DFT results

EAM (force field) gives FePt2Ni in #123 an atomic volume of 12.7 Å³/atom. PET-OMat-S+D3(BJ) (machine-learned potential) predicts that a sheet of Zr2Se3S in Cm (1 layer) has an enthalpy of formation of -1.32 eV/atom. r2SCAN meta-GGA gives Sn2Ge4Te3Se3 in #8 an electron effective mass of 0.14 m0. DFT (PBE) predicts that Nb on the Zr site (Nb_{Zr}) (site 1 of 2) in HfZr2GeO8 in #6 (1 in 4) has a net spin magnetization integrated over the cell of 1 Bohr magnetons and a largest single-site spin moment (m_max) of 0.628 Bohr magnetons. PET-MAD-S 1.6 (machine-learned potential) predicts that ScAlB2N4 in #156 (remark: doubtful: the cell and its end members may not have kept one structure) has a formation energy referenced to the P3m1 phases of AlBN2 and ScBN2 of 40.89 meV/atom. r²SCAN+D3(BJ) predicts that hawleyite (cadmium(II) sulfide) has an orientationally averaged effective hole mass (harmonic average) of 0.352 m0. In the lab, CdS (wurtzite, P63mc) shows a hole mass of 0.8 m_e. PET-OMat-S (machine-learned potential) gives BaSr2Co3O6 in #5 an atomic volume of 16.3 Å³/atom. r2SCAN meta-GGA predicts that Hg2SeTe(11-20) surface in #160 (4.6 Å film) has a specific surface energy of 0.12 J/m^2. HSE06 hybrid DFT gives Cd2Zn3S3Se2 in #160 a calculated energy band gap of 2.40 eV. MACE-MPA-0 (machine-learned potential) gives PaSO in #216 an enthalpy of formation of -2.22 eV/atom. r²SCAN+D3(BJ)-ATM gives S on the O site (S_{O}) (3-fold site) in zirconium oxide (ZrO2) in #29 (1 in 16) (remark: doubtful: it includes the strain energy of another functional's geometry) an energy of substitution of 4.76 eV. SCAN gives Bi on the Si site (Bi_{Si}) in titanium monosilicide (TiSi) in #65 (1 in 16) an average DOS within approximately ±0.4 eV of the Fermi level of 0.579 states/eV per atom. DFT (PBE) gives Ba2ZrTiO6 in P4mm an atomic volume of 14.3 Å³/atom. DFT (PBE) gives YPdGe(110) surface in #216 (11.4 Å film) (remark: doubtful) an average DOS within approximately ±0.2 eV of the Fermi level of 0.606 states/eV per atom. PET-OMat-S (machine-learned potential) gives In3Al2PAs4(010) surface in #8 (6.3 Å film) a specific surface energy of 0.59 J/m^2. DFT (PBEsol) predicts that zinc-blende SiGe has a lattice parameter along the a axis of 5.541 Å, a ρ_calc of 3.933 g/cm^3, a mean nearest-neighbour distance of 2.399 Å and an average distance from Ge to its 4 nearest neighbors of 2.399 Å.